Calculated properties

Task: estimate the r2SCAN+rVV10 result for a free-standing (001) film of 6 cation layers cut from antipolar orthorhombic (Pbca) Hf0.5Zr0.5O2 (indexed on a 10.0 × 5.2 × 5.1 Å cell, Hf and Zr in alternate planes, bare, doped with 1 Sr for Hf and 1 O vacancy per 53 Å² cell, dopants in the middle layers) (remark: not checked against measurements; the doped film is only metastable).
Answer: mean CN_eff(Sr) 7.3, average bond length d_avg at the Sr site 2.476 Å, average Bader charge of Sr 1.59 e, closest Sr-to-O-vacancy distance 2.07 Å and mean bond-vector change far from the dopant atoms 0.13 Å